Within PBEsol, YSeF(11-20) surface (space group No. 194) (5.9 Å slab) is found to have an EA of 3.55 eV.
The (100) surface of YScIn2N4 (space group I-4m2) (4.7 Å film) was studied in N12-SX, where its EA equals 2.30 eV.
Within r²SCAN+D3(BJ), a sheet of Ga4Se3S (space group Cm) (2 layers) (remark: doubtful) is found to have an EA of 3.78 eV.
Within r²SCAN, MgCd<sub>2</sub>Zn<sub>2</sub>S<sub>5</sub>(010) surface (space group No. 8) (7.9 Å slab) is found to have an EA of 3.66 eV.
Within HSE06, RbAu<sub>2</sub>AsS<sub>4</sub>(010) surface (space group No. 23) (11.8 Å slab) is found to have an EA of 3.59 eV.
Within rev-vdW-DF2, an isolated sheet of MgNi<sub>3</sub>F<sub>8</sub> (space group No. 166) (1-layer) is found to have an EA of 6.00 eV.
The neutral point defect Se<sub>S</sub> (site 4 of 5) in a sheet of Sn<sub>4</sub>GeS<sub>5</sub>Se<sub>5</sub> (30 atoms per supercell) was studied in r²SCAN+rVV10 (remark: doubtful), where its EA equals 5.61 eV.
NiSiO<sub>3</sub>(001) surface (space group No. 15) (7.3 Å slab) was studied in BEEF-vdW (remark: doubtful: the cells may differ in a second way, such as a distortion that only some of them made, so their differences needn't come from the stated change), where its EA equals 5.94 eV.
ordered SrS<sub>0.8</sub>Se<sub>0.2</sub>(100) surface (space group No. 12) (18.4 Å slab) was studied in LDA, where its EA equals 2.06 eV.
TlF<sub>3</sub>(010) surface (space group No. 62) (10.6 Å slab) was studied in r²SCAN, where its EA equals 7.76 eV.
Within MS-PBEl, an isolated sheet of InGeS<sub>3</sub> (space group No. 12) (1-layer) is found to have an EA of 4.46 eV.
Within MS0, Ra<sub>2</sub>CaWO<sub>6</sub>(110) surface (space group No. 225) (12.0 Å slab) is found to have an EA of 2.20 eV.
The (11-20) surface of GaBNP (space group P3m1) (9.5 Å film) was studied in r²SCAN, where its EA equals 3.76 eV.
Within rSCAN, ordered MgS<sub>0.5</sub>Se<sub>0.5</sub>(110) surface (space group No. 122) (12.3 Å slab) is found to have an EA of 3.08 eV.
CsBr<sub>3</sub>(010) surface (space group No. 62) (13.1 Å slab) was studied in PBEsol, where its EA equals 3.84 eV.
CuGaOS(001) surface (space group No. 14) (14.7 Å slab) was studied in LDA, where its EA equals 4.54 eV.
Within HSE06+D3, an isolated sheet of SiTe (space group No. 36) (3-layer slab) is found to have an EA of 3.77 eV.
An isolated sheet of PdSeO<sub>3</sub> was studied in BLYP, where its EA equals 4.13 eV.
InBP<sub>2</sub>(11-20) surface (space group No. 160) (7.3 Å slab) was studied in HSE06 (remark: doubtful: this k-mesh is coarse for a metal), where its EA equals 4.03 eV.
The neutral point defect S<sub>Se</sub> (next to 1 Pt and 2 Sn) in a sheet of SnPtS<sub>2</sub>Se<sub>2</sub> (36 atoms per supercell) was studied in HISS+SOC (remark: doubtful: the step to a band edge, which was taken from another method's bands, may not hold here), where its EA equals 4.47 eV.
An isolated sheet of CdI<sub>2</sub> (space group No. 164) (4-layer slab) was studied in LDA, where its EA equals 4.23 eV.
Within r²SCAN, Ga<sub>3</sub>NPAs(100) surface (space group No. 44) (7.4 Å slab) is found to have an EA of 4.64 eV.
Within optB86b-vdW, an isolated sheet of YInI<sub>6</sub> (space group No. 5) (3-layer slab) is found to have an EA of 4.84 eV.
Within rev-vdW-DF2, an isolated sheet of RaGa<sub>2</sub>Br<sub>6</sub> (space group No. 146) (4-layer slab) (remark: doubtful) is found to have an EA of 3.93 eV.
Within r²SCAN+D4, CuBi<sub>3</sub>O<sub>6</sub>(110) surface (space group No. 10) (12.6 Å slab) is found to have an EA of 4.80 eV.
Within r²SCAN+SOC, the (001) surface of CsHg2GaSe4 (space group I222) (13.7 Å film) is found to have an EA of 3.84 eV.
Within r²SCAN-L, Na<sub>2</sub>ThP<sub>2</sub>(10-11) surface (space group No. 164) (10.1 Å slab) is found to have an EA of 1.95 eV.
The (101) surface of LaAuO (space group P4/nmm) (7.0 Å film) was studied in r²SCAN+D3(BJ)-ATM, where its EA equals 2.88 eV.
Within LDA, an isolated sheet of Hf<sub>3</sub>Zr<sub>2</sub>S<sub>4</sub>Se<sub>6</sub> is found to have an EA of 5.37 eV.
Within PBEsol, the neutral point defect V<sub>Se</sub> (site 2 of 2) in a sheet of Mo<sub>4</sub>S<sub>5</sub>Se<sub>2</sub>Te (36 atoms per supercell) (remark: doubtful) is found to have an EA of 4.28 eV.
Within N12, CdO(001) surface (space group No. 223) (11.4 Å slab) is found to have an EA of 5.04 eV.
Sr<sub>2</sub>Mn<sub>2</sub>SnO<sub>8</sub>(110) surface (space group No. 12) (15.5 Å slab) was studied in r²SCAN+rVV10, where its EA equals 3.32 eV.